Q: What does transition-state theory on r2SCAN+rVV10 give for tricarbonyl(2,3-dimethylbutadiene)ruthenium adsorbed on OH-terminated a-WO3 (4.1 OH/nm²) as a model for tungsten native oxide (1.46 nm² surface unit cell, gas-phase pressure of 10 Pa) (remark: not checked against measurements; one patch of a glass that a learned potential made)?
A: The log10 of the equilibrium site occupancy (fraction of sites) by the intact molecule at 250 °C, neglecting reactions is -7.1.

Task: estimate the r2SCAN+rVV10//rev-vdW-DF2 result for CH2NH2 adsorbed on C54-TiSi2(111) with Si termination (remark: the same calculation in rev-vdW-DF2 missed its lab check).
Answer: formation energy w.r.t. CH4(g) + NH3(g) + H2(g) 0.75 eV

Q: What does optB88-vdW on rev-vdW-DF2 geometries give for an ordered monolayer of the amine C4H11N (R-NH2 → RNH2*, R = butyl) on bare Co(0001) (3.81 molecules per nm², 1 per cell) (remark: not checked against measurements; uncertain by about 0.2 μB)?
A: The adsorption-induced change in the spin magnetic moment of the ferromagnetic slab is -0.3 μB per molecule.

Q: What does transition-state theory on optB88-vdW//r2SCAN+rVV10 give for the reaction [C2H4S2]H* + Ru(EtCp)2 → [C2H4S2]Ru(EtCp)* + EtCpH (Ru(EtCp)2 = bis(ethylcyclopentadienyl)ruthenium) at a full inhibitor layer of 1,2-ethanedithiol (bound by ethanedithiol → C2H5S2* + ½ H2; 3.2 per nm²) on clean Ru(0001) surface (1.57 nm² surface unit cell, gas-phase pressure of 10 Pa) (remark: not checked against measurements; with estimated vibrations)?
A: The log10(k/s⁻¹) from the adsorbed state at 250 °C is -1.7.

Task: estimate the r2SCAN+rVV10 result for zinc-blende-type AlN alloyed with Nd at a cation fraction of 8.33% (fully relaxed, single Al44Nd4N48 SQS).
Answer: CN_eff(Al) 4.0, mean bond distance of Al to its bonded neighbours 1.903 Å, CN_eff(Nd) 4.0, mean bond distance of Nd to its bonded neighbours 2.268 Å, CN_eff(N) 3.8 and mean bond distance of N to its bonded neighbours 1.907 Å

Q: What does ωB97M-V//ωB97X-D3(BJ) give for the gas-phase dissociation InMe2(OSiH3)⁻ → InMe2⁻ + SiH3O (remark: not checked against measurements)?
A: The ΔE_diss(0 K) is 3.81 eV.

Q: What does RPBE ΔSCF on r2SCAN+rVV10 geometries give for an O atom (bonded to H and C, and to Mo of the surface) of intact adsorbed HCOOH on clean Mo(110) surface (surface coverage 0.89 nm⁻²)?
A: The O 1s core-level binding energy relative to E_F (calibrated against one experimental peak) is 533.16 eV.

Q: What does DFT-PBEsol give for Au3 cluster on freestanding monolayer MoS2 with one in 16 top S atoms missing (lowest-energy geometry found, no chemical reaction with the support) (remark: the same calculation in r2SCAN+rVV10 missed its lab check; each separated part has a vacancy of its own)?
A: The island binding energy per atom with respect to well-separated adatoms (> 0 if bound) is -0.45 eV and the detachment energy of one atom to an isolated adatom is -0.59 eV.

Task: estimate the HSE06-D3(BJ)//r2SCAN+rVV10 result for the reaction SiH3CH3(g) → SiH2CH3* + H* (dissociative adsorption) at the two atoms of one dimer (bare Si and bare Si) on clean Si(001)-2×1, with one Sn atom just under the site (2.36 nm² cell) (remark: not checked against measurements).
Answer: energy of adsorption before reaction, with negative values for bound states -0.74 eV and energy of reaction, from isolated reactants to product -2.40 eV

Q: What does r2SCAN+rVV10 give for tetragonal (P42/nmc) ZrO2 with Ti on 6.25% of the cation sites (clamped to the polar phase's (111) plane at -2% biaxial strain, in its own lowest orientation, one quasi-random Zr30Ti2O64 cell)?
A: The mass density ρ is 5.984 g/cm³ and the effective polar-mode frequency is 226 cm-1.

Q: What does DFT-r2SCAN give for an O vacancy near the interface of amorphous SiO2 on amorphous InGaZnO4 (model 2) (2.3 Å into the amorphous InGaZnO4 from interface 1, at a site bonded to 1 Ga + 1 In + 1 Zn) (remark: one site in one model; one charge is only metastable; the defect moves or rebonds away from this site; not converged with the cell's size; an unsure charge correction; a lower structure may be missing; the same calculation in HSE06 missed its lab check)?
A: The thermodynamic transition level ε(+2/+1) relative to the valence band maximum of amorphous InGaZnO4 is 3.45 eV.

Task: estimate the DFT-HSE06 result for a complex of a missing oxygen atom and a missing hafnium atom in monoclinic HfO2 (most favourable atomic arrangement for each defect charge) (remark: the supercell may bias an open shell's anisotropy; not checked against measurements).
Answer: linear strain dependence of the formation energy under in-plane biaxial tension on (001), defect charge -3, Fermi level pinned at the valence band edge -161 meV/% and formation energy change per unit tensile strain under [100] uniaxial stress, q = -3, E_F at the valence band maximum -155 meV/%